hydroxylated anatase TiO2(001), with 4.7 terminal OH per nm², reaction O-H* + TiBr4 → O-TiBr3* + HBr (first ligand exchange), 1.28 nm² cell / ωB97M-V//r2SCAN+rVV10 (remark: r2SCAN+rVV10 missed its lab check on barriers; a lower path may exist) / transition-state energy (relative to the separated reactants) -0.11 eV / reverse barrier (from an intermediate) 0.32 eV